LDA run on BiAs2Sb3Se4Te5, sheet finished: energy of mixing from Bi3Sb3Se4Te5 and As3Sb3Se4Te5 as such sheets = 6.421 meV/atom